DFT results

Compound & System & Theory & Remark & Result \\
\hline
orthorhombic Pca2₁ HfO2 & (011)-oriented film under 0% epitaxial (biaxial) strain, coherent switching by the shift-across (SA) path through Pbcm & r2SCAN+rVV10 & not checked against measurements & switching barrier 170.5 meV per formula unit; spontaneous polarization (half the charge switched along c) 68.1 μC/cm²; spontaneous polarization (normal to the film) 48.1 μC/cm² \\
wurtzite Al0.75Sc0.25N with Zn on 6.25% of the cation sites and compensating vacancies on 2.08% of the N sites & stress-free, one quasi-random Al33Sc12Zn3N47 cell, lowest unconstrained path found for polarization reversal in 48 formula units & LDA & not checked against measurements & switching barrier 67.6 meV per formula unit \\